DFT results

| Crystal | Symmetry | Case | Method | Remark | Net spin on the atom (in its Voronoi cell) [electrons] |
|---|---|---|---|---|---|
| 4H-SiC | - | complex of a boron-for-carbon substitution and a gallium-for-silicon substitution, 4H polytype, charge -1, spin 1/2, on the hexagonal site of Si and the quasi-cubic site of C, about Cs symmetry, nucleus: Si with 3 C at 1.89 to 1.90 Å and 1 B at 1.91 Å, 1.91 Å from the atom with the most spin, mean of 2 alike | r2SCAN on HSE06 geometries | - | 0.015 |
| HfO2 | Pca21 | Ti on Hf's site next to interstitial H, charge -3, spin 1, about C1 symmetry, nucleus: Hf with 7 O at 2.06 to 2.23 Å, 3.37 Å from the atom with the most spin | DD-PBE0 on HSE06 geometries | the electron may be partly the host's own | 0.009 |
| diamond cubic Si | - | complex of a substitutional gallium atom and a substitutional sulfur atom, charge 0, spin 1/2, about C3v symmetry, nucleus: Si with 4 Si at 2.36 to 2.37 Å, 5.88 Å from the atom with the most spin, mean of 6 alike | DD-PBE0 on HSE06 geometries | probably depends on the cell's size | 0.008 |